Computed values

HSE06 on r2SCAN geometries predicts that an In atom (bonded to 5 O; 2.55 Å from the defect) (the higher in coupling of 2 such) at interstitial H (charge +1; as a hydroxyl; nearest metals In at 2.5 Å, In at 2.6 Å, In at 2.6 Å, In at 2.7 Å and In at 3.2 Å) in amorphous In-Ga-Zn-O (In:Ga:Zn = 10:1:1) (remark: such values missed their lab check, which had only other elements; a learned potential made the glass; the sign means little, as η is near 1) has a C_Q(¹¹⁵In) of -146 MHz.
DFT-r2SCAN predicts that an In atom (bonded to 6 O; 3.49 Å from the defect) at an O vacancy (charge 0; the missing O was bonded to 3 In and 1 Zn; nearest metals In at 2.0 Å, In at 2.2 Å, In at 2.5 Å, Zn at 3.3 Å and In at 3.5 Å) in amorphous indium-zinc oxide (5:1 In:Zn) (remark: such values missed their lab check, which had only other elements; a learned potential made the glass; it may ionize in a larger cell) has a C_Q(¹¹⁵In) of 286 MHz and an electric field gradient asymmetry parameter of 0.66.
LAK on r2SCAN geometries predicts that an In atom (with a share of the trapped electrons; neighbours O at 2.18, 2.20, 2.35 and 2.49 Å; nearest metal In at 2.78 Å; 4.08 Å from the defect) at interstitial H (charge -1; as a hydroxyl; nearest metals Ga at 2.3 Å, Ga at 2.5 Å, Ga at 2.5 Å, Ga at 2.6 Å and In at 3.0 Å) in amorphous indium-gallium oxide (1:2 In:Ga) (remark: such values missed their lab check, which had only other elements; a learned potential made the glass; metals trap two of the electrons, and in HSE06 such forms are almost never as stable as charge +1; includes a lasting rearrangement of the glass) has a C_Q(¹¹⁵In) of -357 MHz and an electric field gradient asymmetry parameter of 0.37.
r2SCAN with semicore states predicts that an In atom (bonded to 5 O at 2.02 to 2.24 Å) in amorphous In-Ga-Zn-O (In:Ga:Zn = 2:1:3) (defect-free, quenched sample 7) (remark: such values missed their lab check, which had only other elements; a learned potential made the glass; the sign means little, as η is near 1) has a C_Q(¹¹⁵In) of -251 MHz.
LAK on r2SCAN geometries gives an In atom (bonded to 5 O; 3.84 Å from the defect) at an O vacancy holding one H (charge -1; as H on metal; the missing O was bonded to 3 In; nearest metals In at 1.8 Å, In at 2.0 Å, In at 3.0 Å, In at 3.5 Å and Zn at 3.5 Å) in amorphous indium-zinc oxide (2:1 In:Zn) (remark: such values missed their lab check, which had only other elements; a learned potential made the glass; it may ionize in a larger cell; metals trap two of the electrons, and in HSE06 such forms are almost never as stable as charge +1; includes a lasting rearrangement of the glass) a C_Q(¹¹⁵In) of 82 MHz.
LAK on r2SCAN geometries predicts that an In atom (bonded to 6 O at 2.07 to 2.35 Å) in amorphous indium-gallium oxide (2:1 In:Ga) (defect-free, quenched sample 4) (remark: such values missed their lab check, which had only other elements; a learned potential made the glass) has a C_Q(¹¹⁵In) of 224 MHz.
DFT-r2SCAN predicts that an In atom (bonded to 5 O; to 6 O without the defect; 2.45 Å from the defect) at an O vacancy holding one H (charge -1; as H on metal; the missing O was bonded to 1 In and 3 Zn; nearest metals Zn at 1.7 Å, Zn at 1.9 Å, Zn at 2.0 Å, In at 2.4 Å and Zn at 3.6 Å) in amorphous In-Ga-Zn-O (In:Ga:Zn = 1:1:4) (remark: such values missed their lab check, which had only other elements; a learned potential made the glass; it may ionize in a larger cell; metals trap two of the electrons, and in HSE06 such forms are almost never as stable as charge +1; includes a lasting rearrangement of the glass) has a C_Q(¹¹⁵In) of -234 MHz and an electric field gradient asymmetry parameter of 0.82.
LAK on r2SCAN geometries predicts that an In atom (bonded to 6 O; 2.88 Å from the defect) at interstitial H (charge +1; as a hydroxyl; nearest metals Ga at 2.4 Å, Zn at 2.5 Å, Ga at 2.7 Å, Zn at 2.8 Å and In at 2.9 Å) in amorphous In-Ga-Zn oxide (In:Ga:Zn = 1:1:2) (remark: such values missed their lab check, which had only other elements; a learned potential made the glass; the sign means little, as η is near 1) has a C_Q(¹¹⁵In) of -215 MHz.
HSE06 on r2SCAN geometries predicts that an In atom (bonded to 5 O; 3.43 Å from the defect) at an O vacancy (charge 0; the missing O was bonded to 1 In and 2 Ga; nearest metals Ga at 1.5 Å, In at 1.6 Å, Ga at 2.6 Å, Ga at 3.3 Å and In at 3.4 Å) in amorphous In-Ga oxide (In:Ga = 1:1) (remark: such values missed their lab check, which had only other elements; a learned potential made the glass; the sign means little, as η is near 1) has a C_Q(¹¹⁵In) of -247 MHz.
DFT-r2SCAN predicts that an In atom (bonded to 4 O; to 5 O without the defect; 3.70 Å from the defect) at an O vacancy with two H 4.0 and 5.8 Å away (charge +2; as one H on metal and a hydroxyl; the missing O was bonded to 3 Ga; the metals nearest to the vacant site are Ga at 2.1 Å, Ga at 2.2 Å, Ga at 2.6 Å, Ga at 2.8 Å and Ga at 3.0 Å) in amorphous indium-gallium oxide (1:5 In:Ga) (remark: such values missed their lab check, which had only other elements; a learned potential made the glass; includes a lasting rearrangement of the glass) has a C_Q(¹¹⁵In) of 192 MHz and an electric field gradient asymmetry parameter of 0.63.
HSE06 on r2SCAN geometries predicts that an In atom (bonded to 6 O; 2.91 Å from the defect) at an O vacancy holding one H (charge +1; as H on metal; the missing O was bonded to 1 In and 2 Ga; nearest metals Ga at 1.6 Å, Ga at 2.8 Å, In at 2.8 Å, In at 2.9 Å and Zn at 3.2 Å) in amorphous In-Ga-Zn-O (In:Ga:Zn = 1:2:1) (remark: such values missed their lab check, which had only other elements; a learned potential made the glass) has a C_Q(¹¹⁵In) of 233 MHz.
HSE06 on r2SCAN geometries gives an In atom (bonded to 5 O; 3.27 Å from the defect) at an O vacancy (charge 0; the missing O was bonded to 1 In and 3 Zn; nearest metals In at 1.7 Å, Zn at 1.8 Å, Zn at 2.1 Å, Zn at 2.5 Å and In at 3.3 Å) in amorphous indium-zinc oxide (1:3 In:Zn) (remark: such values missed their lab check, which had only other elements; a learned potential made the glass; it may ionize in a larger cell) a C_Q(¹¹⁵In) of 311 MHz.
HSE06 on r2SCAN geometries predicts that an In atom (with a share of the trapped electrons; neighbours O at 2.15, 2.19, 2.22 and 2.33 Å; nearest metal Ga at 2.68 Å; 4.92 Å from the defect) at an O vacancy holding one H (charge -1; as H on metal; the missing O was bonded to 1 In, 2 Ga and 1 Zn; nearest metals Zn at 1.9 Å, Ga at 1.9 Å, In at 2.5 Å, Ga at 2.9 Å and Ga at 3.1 Å) in InGaZnO₄ in the amorphous phase (remark: such values missed their lab check, which had only other elements; a learned potential made the glass; it may ionize in a larger cell; metals trap two of the electrons, and in HSE06 such forms are almost never as stable as charge +1; includes a lasting rearrangement of the glass) has a C_Q(¹¹⁵In) of 179 MHz and an electric field gradient asymmetry parameter of 0.71.
LAK on r2SCAN geometries predicts that an In atom (bonded to 6 O at 2.12 to 2.25 Å) (the higher in coupling of 2 such) in amorphous In-Ga-Zn-O (In:Ga:Zn = 3:1:1) (defect-free, quenched sample 7) (remark: such values missed their lab check, which had only other elements; a learned potential made the glass) has a C_Q(¹¹⁵In) of 115 MHz.
HSE06 on r2SCAN geometries predicts that an In atom (bonded to 5 O; to 6 O without the defect; 3.77 Å from the defect) at an O vacancy (charge +2; the missing O was bonded to 4 In; nearest metals In at 2.2 Å, In at 2.4 Å, In at 2.7 Å, In at 2.7 Å and In at 3.3 Å) in amorphous indium-gallium oxide (3:1 In:Ga) (remark: such values missed their lab check, which had only other elements; a learned potential made the glass; includes a lasting rearrangement of the glass) has a C_Q(¹¹⁵In) of -183 MHz.
DFT-r2SCAN gives an In atom (bonded to 6 O; 3.98 Å from the defect) at an O vacancy (charge +2; the missing O was bonded to 4 In; nearest metals In at 2.2 Å, In at 2.3 Å, In at 2.4 Å, In at 2.8 Å and Zn at 3.2 Å) in amorphous indium-zinc oxide (1:1 In:Zn) (remark: such values missed their lab check, which had only other elements; a learned potential made the glass) a C_Q(¹¹⁵In) of -97 MHz and an electric field gradient asymmetry parameter of 0.66.
HSE06 on r2SCAN geometries gives an In atom (bonded to 6 O; to 5 O without the defect; 3.76 Å from the defect) at interstitial H (charge -1; as a hydroxyl; nearest metals Ga at 2.4 Å, In at 2.8 Å, Zn at 2.9 Å, Zn at 3.0 Å and Ga at 3.6 Å) in amorphous In-Ga-Zn-O (In:Ga:Zn = 3:2:1) (remark: such values missed their lab check, which had only other elements; a learned potential made the glass; it may ionize in a larger cell; metals trap two of the electrons, and in HSE06 such forms are almost never as stable as charge +1; includes a lasting rearrangement of the glass) a C_Q(¹¹⁵In) of -187 MHz.
HSE06 on r2SCAN geometries predicts that an In atom (neighbours O at 2.02, 2.04, 2.16 and 2.38 Å; H at 1.78 Å; nearest metal Zn at 3.11 Å; 1.78 Å from the defect) at an O vacancy holding two H (charge 0; as two H on metals; the missing O was bonded to 3 In; nearest metals In at 2.1 Å, In at 2.2 Å, In at 2.2 Å, In at 3.0 Å and In at 3.4 Å) in amorphous In-Ga-Zn-O (In:Ga:Zn = 4:1:1) (remark: such values missed their lab check, which had only other elements; a learned potential made the glass) has a C_Q(¹¹⁵In) of -278 MHz and an electric field gradient asymmetry parameter of 0.82.
DFT-r2SCAN gives an In atom (neighbours O at 2.08, 2.09, 2.10, 2.17, 2.38 and 2.39 Å; nearest metal Zn at 2.94 Å; 2.59 Å from the defect) at interstitial H (charge +1; as a hydroxyl; nearest metals Zn at 2.3 Å, In at 2.6 Å, Ga at 2.8 Å, Zn at 2.9 Å and Ga at 2.9 Å) in amorphous In-Ga-Zn-O (In:Ga:Zn = 1:3:2) (remark: such values missed their lab check, which had only other elements; a learned potential made the glass; includes a lasting rearrangement of the glass) a C_Q(¹¹⁵In) of -112 MHz and an electric field gradient asymmetry parameter of 0.53.
r2SCAN with semicore states gives an In atom (bonded to 6 O at 2.11 to 2.32 Å) in amorphous In-Ga-Zn-O (In:Ga:Zn = 1:3:6) (defect-free, quenched sample 6) (remark: such values missed their lab check, which had only other elements; a learned potential made the glass; the sign means little, as η is near 1) a C_Q(¹¹⁵In) of -171 MHz.
HSE06 on r2SCAN geometries gives an In atom (bonded to 5 O and 1 H; to 6 O without the defect; 2.07 Å from the defect) at an O vacancy holding one H (charge +1; as H on metal; the missing O was bonded to 1 In, 2 Ga and 1 Zn; nearest metals Ga at 1.8 Å, Zn at 2.2 Å, In at 2.4 Å, Ga at 3.1 Å and Zn at 3.5 Å) in amorphous In-Ga-Zn oxide (In:Ga:Zn = 2:3:1) (remark: such values missed their lab check, which had only other elements; a learned potential made the glass; includes a lasting rearrangement of the glass) a C_Q(¹¹⁵In) of 227 MHz.
HSE06 on r2SCAN geometries gives an In atom (bonded to 5 O; 3.31 Å from the defect) at interstitial H (charge -1; as H on metal; nearest metals In at 1.9 Å, In at 2.0 Å, In at 2.9 Å, In at 3.3 Å and In at 3.4 Å) in In₂O₃ in the amorphous phase (remark: such values missed their lab check, which had only other elements; a learned potential made the glass; the structure isn't a minimum in HSE06; usually not the lowest form at this charge) a C_Q(¹¹⁵In) of -173 MHz.
DFT-r2SCAN predicts that an In atom (bonded to 5 O and 1 H; to 6 O without the defect; 2.08 Å from the defect) at an O vacancy with one H 3.3 Å away (charge -1; as H on metal; the missing O was bonded to 3 In and 1 Zn; the metals nearest to the vacant site are In at 1.7 Å, In at 2.1 Å, In at 2.5 Å, In at 2.7 Å and Zn at 3.7 Å) in amorphous In-Ga-Zn oxide (In:Ga:Zn = 3:1:2) (remark: such values missed their lab check, which had only other elements; a learned potential made the glass; it may ionize in a larger cell; metals trap two of the electrons, and in HSE06 such forms are almost never as stable as charge +1) has a C_Q(¹¹⁵In) of -174 MHz and an electric field gradient asymmetry parameter of 0.89.
DFT-r2SCAN gives an In atom (neighbours O at 2.11, 2.13, 2.18, 2.20 and 2.24 Å; H at 1.90 Å; nearest metal Zn at 2.84 Å; 1.9 Å from the defect) at two interstitial H from a split H2 (charge 0; as one H on metal and a hydroxyl; the metals nearest to either H are In at 1.9 Å, Zn at 2.4 Å, Zn at 2.4 Å, Zn at 2.5 Å and Zn at 2.5 Å) in amorphous In-Ga-Zn-O (In:Ga:Zn = 2:1:2) (remark: such values missed their lab check, which had only other elements; a learned potential made the glass) a C_Q(¹¹⁵In) of 157 MHz and an electric field gradient asymmetry parameter of 0.36.